First-principles data

HSE06 predicts that K2SnSi3O9 (space group R3, no. 146) has a calculated band gap of 5.99 eV.